Calculated properties

HSE06 predicts that BaYFe2O5 in P4/mmm has a theoretical minimum direct energy gap of 1.65 eV. HSE06 gives ordered Sr1.25Ca0.75Si in Pm, monoclinic a theoretical minimum direct energy gap of 0.84 eV and a theoretical energy gap including spin-orbit interaction of 0.84 eV. HSE06 predicts that RbKPtSe2 in Imm2, orthorhombic has a theoretical minimum direct energy gap of 2.66 eV, a theoretical energy gap including spin-orbit interaction of 2.02 eV and a theoretical direct gap Eg,dir with spin-orbit coupling included of 2.54 eV. r2SCAN predicts that Na14Mg2O9 in P-3, trigonal has a theoretical minimum direct energy gap of 2.57 eV. HSE06 predicts that 2H-VS2 in P63/mmc, hexagonal has a theoretical minimum direct energy gap of 0.58 eV. r2SCAN+U gives CaCo2O4 in Cmcm, orthorhombic a theoretical minimum direct energy gap of 1.73 eV. HSE06 gives LiNiPaS3 in P21/m, monoclinic a theoretical minimum direct energy gap of 0.77 eV, a theoretical energy gap including spin-orbit interaction of 0.59 eV and a theoretical direct gap Eg,dir with spin-orbit coupling included of 0.72 eV. HSE06 gives Ba2RhNbO6 in Fm-3m, cubic a theoretical minimum direct energy gap of 2.83 eV and a theoretical energy gap including spin-orbit interaction of 2.77 eV. HSE06 gives cadmoselite (CdSe) a theoretical minimum direct energy gap of 1.58 eV, a theoretical energy gap including spin-orbit interaction of 1.45 eV and a theoretical direct gap Eg,dir with spin-orbit coupling included of 1.45 eV. When CdSe (P63mc) is measured, the band gap is 1.73 eV (wurtzite, at Γ) and the band gap is 1.7 eV (hexagonal). HSE06 gives LiAcTh2N4 in Cmcm, orthorhombic a theoretical minimum direct energy gap of 1.79 eV, a theoretical energy gap including spin-orbit interaction of 1.14 eV and a theoretical direct gap Eg,dir with spin-orbit coupling included of 1.50 eV. r2SCAN+rVV10 gives C16H16ClNO2S in P-1 a theoretical minimum direct energy gap of 3.16 eV. HSE06 predicts that MgFeScO4 in Imma has a theoretical minimum direct energy gap of 4.24 eV.